First-principles data

Crystal; Symmetry; System; Functional; Remark; Surface energy per unit area [J/m²]
CuSeF (001) surface; #2; -; DFT-r2SCAN; -; 0.39
SrAcGaTiO6 (11-1) surface; #11; -; DFT-r2SCAN; -; 1.30
TaMo3; P4/nmm; (214) surface; DFT-r2SCAN; -; 3.23
NbRu4Ga3 (110) surface; #229; -; DFT-r2SCAN; -; 2.14
delta-GaSe (11-20) surface; -; -; r2SCAN+rVV10; -; 0.84
Ca2CrRe2O12 (110) surface; #15; without spin polarization; DFT-r2SCAN; -; 0.27
MgAl2Nb4O10 (130) surface; #58; -; DFT-r2SCAN; -; 1.94
ZnPbP8 (10-1) surface; #11; -; DFT-r2SCAN; -; 0.30
TaSi2P4; P-3m1; (0001) surface; r2SCAN+D4; -; 0.15
Tl2Pt3Sb2O12 (113) surface; #12; -; r2SCAN+rVV10; may be polar; 1.00
ScSbO4; Pnc2; (010) surface; DFT-r2SCAN; -; 1.83
Zn3Be2S5 (100) surface; #119; -; DFT-r2SCAN; -; 0.55
Sr3PbO4 (11-20) surface; #160; -; DFT-r2SCAN; -; 0.60
stannite Cu2ZnSiTe4 (103) surface; -; -; DFT-r2SCAN; -; 0.44
SrBe11As2P6 (107) surface; #119; -; r2SCAN+rVV10; -; 0.81
TlHg3Cd3SnAs3Se12 (1-10) surface; #1; -; r2SCAN+rVV10; may be polar; 0.50
Ca6HfO8; Fm-3m; (111) surface; DFT-r2SCAN; -; 1.60
La6Mg23Si (100) surface; #225; same facet, different termination; DFT-r2SCAN; -; 0.95
Li2CaSnS4 (001) surface; #121; -; r2SCAN+rVV10; may be polar; 0.88
BiAl2Se4 (210) surface; #126; -; r2SCAN+rVV10; -; 0.43
PbRe4O12 (100) surface; #229; -; DFT-r2SCAN; -; 1.13
BaPt5Si (100) surface; #123; -; DFT-PBEsol; -; 0.53
TiTaRe2 (210) surface; #225; -; DFT-r2SCAN; -; 3.59
BaV4O11 (111) surface; #36; -; r2SCAN+U; -; 0.21
TlNbSe3; P212121; (001) surface, another cut; r2SCAN+rVV10; -; 0.37
NF3 (001) surface; #2; -; r2SCAN+rVV10; -; 0.09
TaMoCN; P3m1; (01-12) surface; DFT-r2SCAN; -; 3.33
layered hexagonal MgMoN2 (0001) surface; -; -; DFT-r2SCAN; -; 2.73
Ag2CuAsSe4 (103) surface; #82; -; r2SCAN+rVV10; -; 0.47
Be3V2O8 (0001) surface; #146; -; DFT-r2SCAN; may be polar; 0.95
CaAu2 (112) surface; #74; -; DFT-PBEsol; -; 0.88
Sr3Pd2Cu4As6 (109) surface; #119; -; DFT-r2SCAN; -; 0.54